AgPdSb₄ (P4/mmm, no. 123)
functional: PBEsol
average volume per atom: 24.5 Å3/atom